Within PBEsol, the (001) surface of Li2TiF6 (P42/mnm) (8.9 Å film) is found to have an average nearest-neighbor distance ⟨d_NN⟩ of 1.879 Å, a separation of the film's two opposite outermost atomic planes of 7.153 Å and a minimum atomic pair distance r_min of 1.852 Å.
The (11-20) surface plane of ordered Ga0.6Al0.4Sb (R3m, #160) (4.3 Å thin film) was studied in PBEsol, where its average nearest-neighbor distance ⟨d_NN⟩ equals 2.613 Å, its separation of the film's two opposite outermost atomic planes equals 2.805 Å and its minimum atomic pair distance r_min equals 2.603 Å.
Within PBEsol, the (0001) surface of α-Ti (P63/mmc) (4.6 Å film) is found to have an average nearest-neighbor distance ⟨d_NN⟩ of 2.626 Å, a separation of the film's two opposite outermost atomic planes of 2.022 Å and a minimum atomic pair distance r_min of 2.626 Å.
Within PBE, a (11-20) film of YAlO3 (about 11 Å thick, with S for the outermost O) is found to have an average nearest-neighbor distance ⟨d_NN⟩ of 1.996 Å, a distance between the outermost atomic planes of 11.23 Å and a distance from a substituted site to the nearest host atom in the film of 2.305 Å.
The (11-20) surface of GeC (R-3m) (4.9 Å film) was studied in PBE, where its average nearest-neighbor distance ⟨d_NN⟩ equals 1.709 Å, its separation of the film's two opposite outermost atomic planes equals 3.675 Å and its minimum atomic pair distance r_min equals 1.331 Å.
The (111) surface of L12 La3In (Pm-3m) (5.9 Å film) was studied in PBE, where its average nearest-neighbor distance ⟨d_NN⟩ equals 3.346 Å, its separation of the film's two opposite outermost atomic planes equals 2.845 Å and its minimum atomic pair distance r_min equals 3.346 Å.
Within PBE, the (11-20) surface plane of BAlSb2 (R3m, #160) (6.1 Å thin film) is found to have an average nearest-neighbor distance ⟨d_NN⟩ of 2.262 Å, a separation of the film's two opposite outermost atomic planes of 4.857 Å and a minimum atomic pair distance r_min of 1.717 Å.
Within PBE, the (11-20) surface plane of delafossite PdCoO2 (4.3 Å thin film) is found to have an average nearest-neighbor distance ⟨d_NN⟩ of 1.879 Å, a separation of the film's two opposite outermost atomic planes of 2.802 Å and a minimum atomic pair distance r_min of 1.834 Å.
A sheet of BAs (Fmm2, #42) (2-layer slab) was studied in rVV10, where its average nearest-neighbor distance ⟨d_NN⟩ equals 1.968 Å.
The (11-20) surface plane of PdNiBi2 (P-3m1, #164) (6.4 Å thin film) was studied in PBE, where its average nearest-neighbor distance ⟨d_NN⟩ equals 2.702 Å, its separation of the film's two opposite outermost atomic planes equals 4.259 Å and its minimum atomic pair distance r_min equals 2.626 Å.
The (0001) surface plane of hcp Rh (15.2 Å thin film) was studied in PBEsol, where its average nearest-neighbor distance ⟨d_NN⟩ equals 2.655 Å, its separation of the film's two opposite outermost atomic planes equals 12.94 Å and its minimum atomic pair distance r_min equals 2.645 Å.
Within PBE, the (11-20) surface of WSiC2 (R3m) (7.8 Å film) is found to have an average nearest-neighbor distance ⟨d_NN⟩ of 1.900 Å, a separation of the film's two opposite outermost atomic planes of 6.534 Å and a minimum atomic pair distance r_min of 1.811 Å.
The (11-20) surface plane of ordered Ga0.2Al0.8Sb (R3m, #160) (8.7 Å thin film) was studied in r²SCAN, where its average nearest-neighbor distance ⟨d_NN⟩ equals 2.653 Å, its separation of the film's two opposite outermost atomic planes equals 7.128 Å and its minimum atomic pair distance r_min equals 2.631 Å.
Within PBE, the (100) surface of PtNiSi2 (Pmn21) (10.6 Å film) is found to have an average nearest-neighbor distance ⟨d_NN⟩ of 2.328 Å, a separation of the film's two opposite outermost atomic planes of 8.801 Å and a minimum atomic pair distance r_min of 2.233 Å.
The (11-20) surface of Li2TaNbO6 (R-3) (5.2 Å film) was studied in PBE (remark: doubtful: the cells may differ in a second way, such as a distortion that only some of them made, so their differences needn't come from the stated change), where its average nearest-neighbor distance ⟨d_NN⟩ equals 1.883 Å.
Within PBEsol, the (010) surface plane of SnGe4Se2Te3 (Cm, #8) (6.2 Å thin film) is found to have an average nearest-neighbor distance ⟨d_NN⟩ of 2.618 Å, a separation of the film's two opposite outermost atomic planes of 4.257 Å and a minimum atomic pair distance r_min of 2.348 Å.